First-principles data

crystal  functional  HSE06 Fermi surface complexity factor for electrons  smallest principal electron effective mass (HSE06) [m_e]  largest principal electron effective mass (HSE06) [m_e]  minimum vertical separation between the two lowest conduction bands near the CBM (HSE06) [eV]  assured HSE06 conduction-band complexity factor  assured m*_DOS,e (HSE06) [m_e]
thortveitite-type Ca₂As₂O₇  hybrid DFT (HSE06)  1  0.42  0.59  2.74  1  0.51